At the DFT-r2SCAN level, rhombohedral Y<sub>4</sub>Zn<sub>3</sub>In [No. 166] shows a magnetic moment of 0.00 μB/atom.

At the r2SCAN+rVV10 level, the (103) facet of tetragonal Cd<sub>2</sub>SiTe<sub>4</sub> [No. 82] (remark: may be polar) shows a surface energy of 0.51 J/m2.

At the G₀W₀@r2SCAN, before the exciton level, LiZnP [F-43m] shows a calculated band gap by G0W0, before the exciton of 2.06 eV.

According to Boltzmann equation in r2SCAN+rVV10, monoclinic AgZnGaSe<sub>3</sub> [No. 8] has a share of the lattice thermal conductivity that is tunnelling between modes at 300 K by the Boltzmann equation in r2SCAN of 6.00 %, a ratio of the best direction's lattice thermal conductivity to the worst's at 300 K by the Boltzmann equation in r2SCAN of 1.59, a lattice thermal conductivity in its worst direction at 300 K by the Boltzmann equation in r2SCAN of 1.47 W/(m K), a mean width of the phonons, as a share of their frequency, at 300 K by the Boltzmann equation in r2SCAN of 3.40 % and a mean lattice thermal conductivity in r2SCAN with dispersion forces at 300 K of 1.84 W/(m K).

According to DFT-HSE06, tetragonal Rb<sub>2</sub>FeF<sub>4</sub> [No. 139] has a birefringence at 193 nm on HSE06's bands of 0.007 and a refractive index at 193 nm on HSE06's bands of 1.57.

At the DFT-r2SCAN level, tetragonal Sc<sub>2</sub>GeSe [No. 141] (temperature: 300) (remark: without scattering by electrons; metallic, and in good metals electrons carry most of the heat; the lattice part leaves out scattering by electrons, so may be too high) shows a lattice thermal conductivity in its best direction at 300 K by the Boltzmann equation in r2SCAN of 27.10 W/(m K), a mean lattice thermal conductivity with one isotope of each element at 300 K by the Boltzmann equation in r2SCAN of 26.65 W/(m K), a lattice thermal conductivity along a at 300 K by the Boltzmann equation in r2SCAN of 27.10 W/(m K), a lattice thermal conductivity along b at 300 K by the Boltzmann equation in r2SCAN of 27.10 W/(m K) and a lattice thermal conductivity along c at 300 K by the Boltzmann equation in r2SCAN of 17.85 W/(m K).

According to derived from AMSET without the carriers' screening of phonons (r2SCAN's bands fitted to HSE06's, with spin-orbit coupling), and from the phonons' Boltzmann equation (r2SCAN), orthorhombic ZnGeN2 [Pna21] has a peak figure of merit with electrons at 300 K for the calculated lattice of 0.002.

At the r2SCAN with independent particles and G0W0's gap, at long wavelengths level, Zn3Ta2O8 [C2/c] (gap: G0W0, wavelength: 589, thickness: 500) shows a long-wave refractive index by independent particles of 1.95 and a long-wave birefringence by independent particles of 0.025.

At the DFT-HSE06 level, monoclinic Cu<sub>2</sub>ZnGeTe<sub>2</sub>S<sub>2</sub> [No. 5] shows a calculated least direct gap of 1.02 eV and a calculated band gap with spin-orbit coupling of 0.92 eV.

According to r2SCAN+rVV10, orthorhombic Sr<sub>3</sub>CeS<sub>7</sub> [No. 44] has a shear modulus of 27 GPa and a Young's modulus of 69 GPa.

According to vdW-DF3-opt2, 1T-TaTe2 [P-3m1] has a density of 9.08 g/cm³, an energy above competing phases of 50 meV/atom and a states at Fermi level of 0.64 per eV per atom. Measurements on TaTe2 (C2/m) find a density of 9.4 g/cm³.

At the r2SCAN+U level, orthorhombic CrO<sub>2</sub> [No. 62] (remark: without scattering by electrons or spins) shows a lattice thermal conductivity along a at 300 K by the Boltzmann equation in r2SCAN+U of 17.59 W/(m K), a lattice thermal conductivity along b at 300 K by the Boltzmann equation in r2SCAN+U of 40.77 W/(m K), a lattice thermal conductivity along c at 300 K by the Boltzmann equation in r2SCAN+U of 13.75 W/(m K), a lattice thermal conductivity in its best direction at 300 K by the Boltzmann equation in r2SCAN+U of 40.77 W/(m K) and a mean lattice thermal conductivity with one isotope of each element at 300 K by the Boltzmann equation in r2SCAN+U of 24.16 W/(m K).